HSE06 on r2SCAN geometries predicts that an O atom (bonded to 1 In, 1 Ga and 1 Zn; 3.17 Å from the defect) at interstitial H (charge +1; as a hydroxyl; nearest metals Ga at 2.6 Å, In at 2.7 Å, In at 2.7 Å, Ga at 3.0 Å and Zn at 3.4 Å) in amorphous InGaZnO4 (remark: such values missed their lab check; a learned potential made the glass; includes a lasting rearrangement of the glass) has a ¹⁷O quadrupolar coupling constant C_Q of 4.20 MHz.
r2SCAN+rVV10 gives the reaction Al-N + NH3 → Al-NH2 + H-N of one molecule with one Al-N bond in a-Al3O3N (at a representative 1.91 Å Al–N bond, with the attacked Al coordinated by 1 O and 3 N, and the leaving N by 4 Al at 87°, 113° and 114° to that bond) (remark: barely checked against measurements; a learned potential made the glass; other bonds change too; probably about 0.2 eV too low, to judge by coupled cluster on molecules; the search is unsure in glasses with a metal; the attacked bond doesn't fully break) a relative TS energy ΔE_TS (w.r.t. the gas-phase reactant and guest-free glass) of 3.35 eV.
r2SCAN-D4/SMD//B3LYP-D4 gives the aqueous-phase hydrolysis of the In-As linkage by water in the In(OH)2(H2O)-AsH2 cluster representing InAs (hydrolysis in pure H₂O, 3 explicit waters in addition to the reactants) (remark: this method missed its lab check; includes the metal's uptake of water; the metal may hold too few waters) a Gibbs energy change ΔG for forming the prereaction complex from the separated reactants at 25 °C of -17.9 kJ/mol, a Gibbs free energy change ΔG on going from the separated reactants to the second TS (In–As scission) at 25 °C of 37.9 kJ/mol and a ΔG(separated reactants → product complex) at 25 °C of 33.2 kJ/mol.
r2SCAN predicts that B on Si's site with added H near the interface of pseudomorphic Si0.75Ge0.25 on Si(001) (at a depth of 3.4 Å in the Si0.75Ge0.25 from interface 1) (remark: one site in one model; the passivant doesn't stay bonded at the defect; its rebonding leaves an atom further out short of a bond; not checked against measurements) has a detachment energy of hydrogen as a free atom, with the charge state staying at -1 of 0.59 eV.
rev-vdW-DF2 gives Al(CH3CH(CH2)CH3)(dmap) adsorbed on Al/Cu-terminated η2-CuAl(001) (axes b < c < a) (dmap: 1-dimethylamino-2-propoxide) an Al–N bond distance in the adsorbate of 2.11 Å and a maximum C–N bond distance in the adsorbate of 1.49 Å.
rev-vdW-DF2 gives the band of the antisymmetric W-F stretch of F bonded to Ru and W (one mode per cell) at the reacting site after the step WF6 → WF5* + F* on Ru(0001) + 1/4 ML O (hcp hollows, 2×2) (lateral cell size 1.0 nm²) (remark: not checked against measurements; the product may have lower forms) an infrared band strength per cell for out-of-plane polarisation of 1.2 km/mol.
r2SCAN+rVV10 gives a free-standing rutile (P42/mnm) SnO2(110) slab with 6 cation layers (2 In_Sn and 1 V_O in a bare 2×1 cell of 43 Å², dopants in the first subsurface cation layer) (remark: not checked against measurements) an average change in bond vectors upon doping, cation layer 1 counted from the surface near the dopants of 0.18 Å, an average change in bond vectors upon doping, cation layer 2 counted from the surface near the dopants of 0.48 Å, an average change in bond vectors upon doping, cation layer 3 counted from the surface near the dopants of 0.05 Å, an average change in bond vectors upon doping, cation layer 4 counted from the surface near the dopants of 0.02 Å, an average change in bond vectors upon doping, cation layer 5 counted from the surface near the dopants of 0.01 Å and an average change in bond vectors upon doping, cation layer 6 counted from the surface near the dopants of 0.01 Å.
transition-state theory on r2SCAN+rVV10 with PBEsol's prefactor gives a single Mn atom adsorbed at a close-packed step of Rh(100) (remark: this method missed its lab check on barriers; the program warned about an electronic state; the slab's magnetism may be an artefact) a single-path rate of adatom descent at the step via the hopping mechanism at 25 °C of 7.2e-06 s⁻¹, a single-path rate of adatom descent at the step via the hopping mechanism at 100 °C of 0.027 s⁻¹, a single-path rate of adatom descent at the step via the hopping mechanism at 250 °C of 310 s⁻¹ and a single-path rate of adatom descent at the step via the hopping mechanism at 400 °C of 55000 s⁻¹.
ωB97M-V//r2SCAN+rVV10 gives the reaction Ga(C2H5)3(g) → Ga(C2H5)2* + C2H5* (dissociative adsorption; Ga(C2H5)2 goes to the N atom and C2H5 to the Al atom) at two top atoms that face each other across a trough (bare Al and bare N) on unpassivated clean AlN(10-10) surface (1.23 nm² slab cell) (remark: r2SCAN+rVV10 missed its lab check on barriers; a higher saddle may lie on the way) an activation barrier from the adsorbed state of 0.63 eV, a transition state energy with respect to the isolated reactants of -2.09 eV and a ΔE‡_rev of 0.33 eV.
r2SCAN gives Al on Ga's site next to Al on Ga's site in β-Ga2O3 [C2/m] (charge 0, on the Ga site with 6 O at 1.94 to 2.08 Å) a 2-atom average of the O net atomic charge (Bader) at 1.3 Å from the defect center of -1.46 e, a 2-atom average of the O net atomic charge (Bader) at 2.3 Å from the defect center of -1.40 e, a 2-atom average of the O net atomic charge (Bader) at 2.5 Å from the defect center of -1.38 e, a 2-atom average of the Ga net atomic charge (Bader) at 2.6 Å from the defect center of 1.99 e, a 4-atom average of the O net atomic charge (Bader) at 3.1 Å from the defect center of -1.40 e and a 2-atom average of the Ga net atomic charge (Bader) at 4.0 Å from the defect center of 1.99 e.
PBE0-D3(BJ)/SMD//B3LYP-D4 gives the aqueous cleavage of the Si-O bond of Si(C(CH3)3)(OH)2-OSiH3 (a cluster model of a low-k film or a silane's monolayer) by acid hydrolysis with H3O⁺ (3 further explicit waters, etchant at 1 mol/L, associative path) (remark: this method missed its lab check; probably too high, as the hydronium must stay beside the bond) a Gibbs energy change ΔG for forming the prereaction complex from the separated reactants at 25 °C of 22.3 kJ/mol, a ΔG‡(TS1) relative to separated reactants (Si–O formation + 2 H transfers, 25 °C) of 105.2 kJ/mol, a relative Gibbs energy of the intermediate adduct (25 °C, separated reactants taken as zero) of 105.1 kJ/mol and a ΔG(separated reactants → product complex) at 25 °C of 42.4 kJ/mol.
r2SCAN+rVV10 gives a CuInP2S6-type monolayer of AgLaP2S6 (downward dipole, relaxed starting from a polar structure) (remark: not checked against measurements; another form is lower than the polar one) a minimum La–S distance for 6-fold coordinated La of 2.91 Å, a longest La-S distance for 6-coordinate La of 2.96 Å, a minimum Ag–S distance for 6-fold coordinated Ag of 2.58 Å and a longest Ag-S distance for 6-coordinate Ag of 3.20 Å.
TASK gives Al-site Zn near the a-Al2O3/a-InGa3Zn2O8 interface (interface 1, depth 0.2 Å into a-InGa3Zn2O8, 5 oxygen neighbors) (remark: one site in one model; one charge is only metastable; the glass itself may hold the carrier; involves a charge at which the stack's own anions bond to each other; the same calculation in HSE06 missed its lab check) a +1/0 trap level above the valence band edge of amorphous InGa3Zn2O8 of -0.19 eV and a +1/-1 trap level above the valence band edge of amorphous InGa3Zn2O8 of -0.23 eV.
HISS predicts that a vacancy of O next to interstitial H in monoclinic HfO2 [P21/c] (on the O site with 3 Hf neighbours at a mean 2.08 Å, net spin 0 μB at charge +3 and 1 μB at charge +2) (remark: one charge is never the lowest (negative U); the pair isn't bound at some charges; such values missed their lab check) has a Franck–Condon energy E_FC in final charge state +3, from the ground-state geometry of initial charge state +2 of 1.36 eV, a dimensionless Huang–Rhys coupling constant S for the defect relaxing in charge state +3 from its charge +2 geometry of 45, an effective phonon frequency ħΩ for charge state +3 in the +3/+2 configuration coordinate diagram of 26 meV, a Franck–Condon energy E_FC in final charge state +2, from the ground-state geometry of initial charge state +3 of 1.35 eV, a dimensionless Huang–Rhys coupling constant S for the defect relaxing in charge state +2 from its charge +3 geometry of 44 and an effective phonon frequency ħΩ for charge state +2 in the +3/+2 configuration coordinate diagram of 27 meV.
ωB97X-D3(BJ) predicts that the vapour-phase abstraction Al(CH3CH(CH3)O)(CH3)2 + CF3 → Al(CH3C(CH3)O)(CH3)2 + CHF3 has an entropy of the doublet transition state relative to the separated reactants at 298 K and 1 bar of -182.6 J/(mol K) and a ZPE correction to the doublet barrier height measured from the isolated reactants of -8.6 kJ/mol.
ωB97M-V/SMD//B3LYP-D4 gives the aqueous cleavage of the Sn-O bond of Sn(OH)3-OSn(OH)2CH3 (a cluster model of a tin-oxo resist) by HF with H3O⁺ (microsolvated by 3 additional H2O, c(preassociated etchant) = 1 mol/L, entering ligand first adds to the metal center) (remark: this method missed its lab check; the metal has fewer neighbors than in many solids, so may react far more easily than its film; the metal may hold too few waters; ωB97M-V's barriers on metals are below measured ones; forms with a further bridge, which can be much lower, were left out) an electronic part (gas phase) of the Gibbs activation barrier at 25 °C of -2.8 kJ/mol, a contribution of implicit solvation to the free energy of activation at 25 °C of 46.1 kJ/mol, a zero-point vibrational energy (ZPVE) contribution to the Gibbs energy of activation at 25 °C of 2.7 kJ/mol, a thermal enthalpy component of the free energy barrier at 25 °C of -3.6 kJ/mol and a -TΔS term in the Gibbs free energy barrier at 25 °C of 5.9 kJ/mol.
PBEsol predicts that the band of the twist of CH2 bonded to C and N (mixed with the wag of CH2 bonded to C and N; 4 modes per cell) at the reacting site after the step Hf(NEtMe)4 → Hf(NEtMe)3* + NEtMe* on bare Si(100), with buckled dimers (p(2×2)) (1.2 nm² cell) (remark: not checked against measurements; the product may have lower forms) has an infrared band strength per cell for out-of-plane polarisation of 1.5 km/mol.
LC-ωPBE-D3(BJ)/SMD//B3LYP-D4 gives the aqueous cleavage of the Si-O bond of Si-OH at a bridgehead of the cage Si(OSiH2O)3SiH (a cluster model of SiO2) by water (3 further explicit waters, in pure water, an alternative to the lowest path found, associative path) (remark: this method missed its lab check) a Gibbs free energy of activation ΔG‡ at 25 °C for the greatest climb from the reactants or any previously reached minimum of 83.7 kJ/mol.
r2SCAN predicts that an O atom (bonded to 1 In and 3 Zn; 3.31 Å from the defect) at an O vacancy holding one H (charge +1; as H on metal; the missing O was bonded to 1 In and 3 Zn; nearest metals Zn at 1.8 Å, In at 2.1 Å, Zn at 2.5 Å, Zn at 2.6 Å and Zn at 2.9 Å) in a-InZnO (In:Zn = 1:3) (remark: not checked against measurements; a learned potential made the glass; without the cell's charged background, about 0.2 eV higher per unit of positive charge; with the core hole its sign may differ) has an initial-state O 1s core-level binding energy shift relative to the O average in the defect-free film of -0.14 eV and an initial-state oxygen 1s core-electron binding energy minus that of the same atom without the defect of -0.10 eV.
r2SCAN predicts that an O atom (bonded to 2 Ga and 1 Zn at 1.81 to 2.04 Å) in amorphous Ga-Zn oxide (Ga:Zn = 2:1) (defect-free, quenched sample 7) (remark: such values missed their lab check; a learned potential made the glass) has a ¹⁷O quadrupolar coupling constant C_Q of 5.52 MHz and a quadrupolar asymmetry of 0.76.
r2SCAN gives Ir on Ta's site in TaN [P-6m2] (rich limits set by the pure elements or spontaneous vacancies, ignoring other compounds) (remark: not checked against measurements; may not be converged with the cell's size) a heat of solution of bulk iridium at the Ta-rich limit of 5.08 eV and a heat of solution of bulk iridium at the N-rich limit of 2.43 eV.
r2SCAN gives BAs [F-43m] (in biaxial tension in (111), equal strains in the plane, free along its normal) an average in-plane true stress at 24% biaxial strain of 26.9 GPa.
RPBE//rev-vdW-DF2 predicts that the reaction HfH(cyclo[CCHCHCHCH])* → HfH* + cyclo[CCHCHCHCH]* on Hf/N-terminated HfN(100) (remark: this method puts whole depositions too far uphill) has a Δ_rE for separately adsorbed species of 2.07 eV.
r2SCAN ΔSCF predicts that Y_Zr-Y_Zr in baddeleyite (ZrO2) (charge 0, atom: Y with 6 O at 2.16 to 2.31 Å, part of the defect) (remark: such values missed their lab check, which had only other elements) has an Y 3d BE shift referenced to the yttrium-on-zirconium defect with charge -1 of 0.45 eV, an Y 3d initial-state CLS vs. Y_Zr (q = -1) of 0.47 eV and a final-state contribution to the Y 3d core-level shift relative to Y on the Zr site in charge state -1 of -0.02 eV.
PBEsol on r2SCAN geometries predicts that amorphous WSi2 with one W atom replaced by Be (avg. over sites) (remark: not checked against measurements; a learned potential made the glass) has a ΔE_sub, reference: bulk Be, bulk W of 1.21 eV.
rev-vdW-DF2//r2SCAN+rVV10 gives the etch step (*N)(*O)2Si(OH) + H2O(g) + H2O(g) → (*N)(*O)Si(OH)2 + *OH + H2O(g) (H2O breaking the Si-O back bond, with a second H2O as the proton's relay) on a-Si2N2O (1.7 NH2 nm⁻², 3.4 OH nm⁻², 3.4 NH nm⁻²) (scission of the 1.63 Å bond at the Si with starting bonds Si-O 1.62, 1.63, 1.63 Å and Si-N 1.71 Å, in-plane cell area 1.18 nm²) (remark: not checked against measurements; its edge-sharing tetrahedra may be unusually reactive; one patch of a glass that a learned potential made; one site of one small amorphous model; the surface is metastable, as it has a lower form) an overall reaction energy (isolated reactants to isolated products) of 0.09 eV and a reaction energy ΔE_r (free reactants to adsorbed products, desorption excluded) of -0.94 eV.
HSE06 gives H_i-S_O in α-quartz SiO2 (most stable geometry for each charge state) (remark: not checked against measurements) a (+/-) charge transition level above the VBM of 4.97 eV, a pressure coefficient of the energy separation from the VBM up to the (+1/-1) level of 54 meV/GPa and a pressure coefficient of E_C − ε(+1/-1) of 52 meV/GPa.
HSE06 gives polar orthorhombic (Pca21) HfO2 with Ba on 3.12% of the cation sites and W on 3.12% of the cation sites (zero stress, one Hf30BaWO64 special quasirandom structure (SQS)) a mean static relative permittivity at constant strain of 23.5, an ε_a at fixed strain (static, long axis) of 19.9, a static dielectric constant along b at fixed strain of 26.0 and a static dielectric constant along the polar c axis at fixed strain of 24.7.
B3LYP-D4/C-PCM predicts that the first transition state in the aqueous cleavage of the Si-O bond of Si(OH)3-OH by F⁻ (4 further explicit waters, etchant at 1 mol/L, associative path; at this point: Si-F forms) has a Si-O bond distance (bond to the leaving group) of 1.661 Å, a modulus of the imaginary frequency ω_i of 154 cm⁻¹, an interatomic distance r(Si-F) for the developing bond of 2.144 Å and a ∠(incoming group···central atom–leaving group) of 81 deg.
LAK ΔSCF on r2SCAN geometries predicts that the O atom (of those within 4 Å) whose 1s level changes most at an O vacancy (charge +2) in amorphous In2O3 (remark: not checked against measurements; a learned potential made the glass; some sites aren't minima in HSE06; some sites include a lasting rearrangement of the glass) has an O 1s binding energy shift scatter (1σ, 29 sites) of 0.39 eV.
ωB97X-D3(BJ) gives the reactant complex of the gas-phase protolysis MoO2(CH3O)Cl + CH3OH → MoO2(CH3O)2 + HCl (singlet) a H-Cl internuclear distance for the bond formed in going from reactants to products of 2.59 Å and a Mayer bond index of the H-Cl bond that the reaction creates of 0.00.
r2SCAN-D4/SMD//B3LYP-D4 predicts that hydrolysis of the Si–N bond in the silicon nitride cluster model SiF3-NHSiH3 by water in aqueous solution (associative pathway in pure water, 6 extra explicit H2O) (remark: this method missed its lab check; the change with temperature is unreliable; rough, as its top isn't a saddle; ωB97M-V's Si-N barriers are far below those from measured etch rates) has a log₁₀(k_TST/s⁻¹) per bond (pure H₂O, 80 °C) of 8.1 and a log₁₀(k_TST/s⁻¹) per bond (pure H₂O, 160 °C) of 7.7.